DFT results

- a-InGaZnO4 (cooling rate 3 K/ps), O atom (bonded to 3 In and 1 Ga; 2.95 Å from the defect) at an O vacancy (charge 0; the missing O was bonded to 3 Ga; nearest metals Ga at 1.7 Å, Ga at 1.9 Å, Ga at 2.4 Å, Ga at 2.8 Å and Zn at 3.3 Å): HSE06 on r2SCAN geometries (remark: such values missed their lab check; a learned potential made the glass) quadrupole coupling C_Q of ¹⁷O -2.20 MHz
- vacancy of Sb in free-standing monolayer antimonene (buckled honeycomb): r2SCAN+rVV10 (remark: depends on the cell's size; such values missed their lab check) transition level above valence band (+1/0) -0.03 eV, transition level below conduction band (+1/0) 1.53 eV, transition level relative to the vacuum level (+1/0) -5.10 eV
- an isolated pair of neutral C and Co atoms, lowest electronic state found, head-on collision, by centre-of-mass energy: scalar-relativistic LDA (remark: not checked against measurements) distance of closest approach (at 1 eV) 1.110 Å, distance of closest approach (at 3 eV) 1.075 Å, distance of closest approach (at 10 eV) 0.988 Å, distance of closest approach (at 30 eV) 0.856 Å, distance of closest approach (at 100 eV) 0.681 Å, distance of closest approach (at 300 eV) 0.519 Å
- one Pd atom on free-standing monolayer 1H-WSe2 with two neighbouring empty Se columns, where it lands: r2SCAN+rVV10 Bader charge of Pd -0.23 e, Hirshfeld moment of Pd 0.00 μB, net spin moment 0 μB, shortest Pd-W distance 2.62 Å
- noncentrosymmetric orthorhombic Pca2₁ polymorph of HfO2, (001) film, biaxial in-plane strain of -2%: PBEsol (remark: not checked against measurements) mean static permittivity (at fixed strain) 20.7, static permittivity normal to the film (at fixed strain) 21.3, mean optical permittivity 5.15, static permittivity along the long axis a (at fixed strain) 18.5, static permittivity along b (at fixed strain) 22.4, static permittivity along the polar axis c (at fixed strain) 21.3
- threefold-coordinated Ga atom with one dangling bond and three N neighbours, near the interface between Al2SiO5 and GaN(0001), Al2SiO5 on Ga-face GaN(0001), 0.8 Å into GaN from interface 1, Fermi energy at the GaN valence band edge, with respect to H2 molecules: HSE06 (remark: one site in one model; not checked against measurements) formation energy from the H-passivated site (charge +1) -2.07 eV, formation energy from the H-passivated site (charge 0) 0.85 eV, formation energy from the H-passivated site (charge -1) 4.38 eV
- Ca and Si co-doped wurtzite Al0.67Sc0.33N (8.33% and 8.33% of cation sites, respectively), stress-free, Al24Sc16Si4Ca4N48 SQS supercell, one configuration: PBEsol longitudinal sound speed along c at open circuit 8.08 km/s
- single Ti_Si defect 0.5 Å beneath the Si-terminated t-MoSi2(112) surface, Ti moves off-site on relaxation: BEEF-vdW on rescaled rev-vdW-DF2 geometries (remark: the same calculation in rev-vdW-DF2 missed its lab check on pure metals) substitution energy (Ti taken from solid Ti, Si returned to solid Si) 0.09 eV, segregation energy (from the like site 4.4 Å deep, negative if this site is favored) -0.53 eV
- amorphous phase of In-Ga-Zn-O with 4:2:3 cation stoichiometry, In atom (bonded to 5 O at 2.03 to 2.22 Å), pristine, quenched model 6: HSE06 on r2SCAN geometries (remark: such values missed their lab check, which had only other elements; a learned potential made the glass) quadrupole coupling C_Q of ¹¹⁵In 208 MHz
- zinc-blende GeSi, manganese substitutional on silicon, ordered supercell, q = 0, 3 unpaired spins: r2SCAN + T-matrix (remark: not checked against measurements; leaves out scattering by the defect's spin or reorientation; rough, as its electronic state depends on the k-points; the real, disordered material conducts heat much less well; sensitive to a small gap between the defect's levels) resonant phonon-scattering frequency 1.8 THz
- amorphous In-Ga-Zn oxide (In:Ga:Zn = 2:2:1), Zn atom (bonded to 4 O at 1.91 to 2.09 Å), defect-free, quenched sample 6: LAK on r2SCAN geometries (remark: such values missed their lab check; a learned potential made the glass; the sign means little, as η is near 1) quadrupole coupling C_Q of ⁶⁷Zn 20.3 MHz
- initially bare Cu(110), after adsorbing 11.2 I per nm², reaction I(g) → I(surface), 0.72 nm² cell: RPBE//r2SCAN+rVV10 (remark: r2SCAN+rVV10 missed its lab check; a rebuilt layer, which a real surface needn't reach) mean reaction energy (from zero up to this coverage) -1.75 eV
- fluorinated monoclinic ZrO2(-111) surface (18.0 F/nm²), surface Zr atom (bonded to 5 F and 3 O; 1.8 Å below the surface's top heavy atom; one of 3 alike): HSE06 ΔSCF on r2SCAN+rVV10 geometries (remark: its lab check passed, but had no case like this; the surface is metastable, as it has a lower form; its calibration, in a metal, may not carry over; less sure for a transition metal in a compound) core-level Zr 3d5/2 binding energy (from the vacuum level, calibrated to one measured line) 190.04 eV
- formation of [Sr(OH)(H2O)7]⁺(aq) from [Sr(H2O)9]²⁺(aq) with release of H⁺ and H2O into solution: r2SCAN-D4/SMD//B3LYP-D4 with no outer waters and a literature proton hydration energy (remark: the same calculation in ωB97M-V/SMD missed its lab check; the method's mean absolute error on like measurements is 4.0 log units) pKa at 25 °C 15.0
- otherwise clean (11-20)-oriented GaN surface, reaction C2H5* + H* → C2H6(g) (recombinative desorption) at two bonded surface atoms (Ga-C2H5 and N-H), in-plane supercell area 1.14 nm²: HSE06-D3(BJ)//r2SCAN+rVV10 (remark: r2SCAN+rVV10 missed its lab check on barriers) activation barrier 2.11 eV, reverse barrier (from the adsorbed products) 1.51 eV
- 4H-SiC, palladium substitutional on carbon, at the 2b Wyckoff position with 4 Si nearest neighbours, average distance 1.88 Å: G0W0 from r2SCAN + r2SCAN relaxation energies (remark: less sure for a partly filled d or f shell; the host's gap may be too narrow; not converged with the cell's size; not checked against measurements) transition level above valence band (+2/+1) 1.77 eV, transition level above valence band (+1/0) 2.26 eV